Within ωB97X-D3(BJ), the gas-phase reaction BCl(OCH$_3$)$_2$ + CH$_3$OH → B(OCH$_3$)$_3$ + HCl is found to have an entropy of activation at 298 K and 1 bar (singlet pathway, from separated reactants) of -173.4 J/(mol K) and a ZPE correction to the singlet barrier height measured from the isolated reactants of 3.2 kJ mol⁻¹.

Within ωB97X-D3(BJ), the gas-phase reaction AlH$_2$(CH$_3$) + H$_2$ → AlH$_3$ + CH$_4$ is found to have an entropy of activation at 298 K and 1 bar (singlet pathway, from separated reactants) of -123.1 J/(mol K) and a ZPE correction to the singlet barrier height measured from the isolated reactants of 14.7 kJ mol⁻¹.

the gas-phase reaction TiF$_4$ + HBr → TiBrF$_3$ + HF was studied in ωB97X-D3(BJ), where its entropy of activation at 298 K and 1 bar (singlet pathway, from separated reactants) equals -129.5 J/(mol K) and its ZPE correction to the singlet barrier height measured from the isolated reactants equals 0.4 kJ mol⁻¹.

Within ωB97X-D3(BJ), the gas-phase reaction of Pt(CH$_2$CHCH$_2$)$_2$ with SiH$_4$ giving the oxidative-addition product PtH(CH$_2$CHCH$_2$)$_2$(SiH$_3$) is found to have an entropy of activation at 298 K and 1 bar (singlet pathway, from separated reactants) of -136.9 J/(mol K) and a ZPE correction to the singlet barrier height measured from the isolated reactants of 5.5 kJ mol⁻¹.